{"compound": "monoclinic HfO2", "space_group": "P21/c", "system": "Ca on Hf's site next to Zr on Hf's site, charge -1, spin 1/2, about C1 symmetry, nucleus: O with 2 Hf at 2.04 to 2.12 Å, 1 O at 2.13 Å and 1 Ca at 2.36 Å, with the most spin", "method": "HSE06", "remark": "this charge is never the stable one", "PAW-sphere p spin population of the atom [electrons]": 0.523}
{"compound": "adsorbed SF6 on bare Cu(100)", "system": "adsorbed without dissociation, 0.99/nm²", "method": "rev-vdW-DF2", "remark": "the same calculation in r2SCAN+rVV10 missed its lab check; at best metastable, as a reacted form is lower in r2SCAN+rVV10", "adsorption energy (negative if bound) [eV]": -0.18}